DFT results

Within optB88-vdW//rev-vdW-DF2, the reaction 1/2 [RhCl3]2(g) + SiH3CH3(g) → Rh(s) + SiCl3CH3(g) + 3/2 H2(g) (remark: this method missed its lab check, putting depositions too far uphill) is found to have an E_elec(products) − E_elec(reactants) of -4.20 eV, a reaction free energy at 200 °C with each gas at 1 bar of -4.60 eV, a reaction free energy at 300 °C with each gas at 1 bar of -4.68 eV and a reaction free energy at 400 °C with each gas at 1 bar of -4.75 eV.

Within RPBE//rev-vdW-DF2, the reaction Ru(cymene)(tmm)(g) + 14 NH3(g) → Ru(s) + 14 HCN(g) + 24 H2(g) (cymene: p-cymene, tmm: trimethylenemethane) (remark: this method missed its lab check, putting depositions too far uphill) is found to have an E_elec(products) − E_elec(reactants) of 28.42 eV, a reaction free energy at 200 °C with each gas at 1 bar of 8.16 eV, a reaction free energy at 300 °C with each gas at 1 bar of 5.09 eV and a reaction free energy at 400 °C with each gas at 1 bar of 1.96 eV.